Formula	Symmetry	Theory	Remark	E_mix (ref. GeSi5 and CSi5, both C2/m) [meV per atom]
GeCSi10	Cm	LDA	doubtful: it includes the strain energy of another functional's geometry	-75.74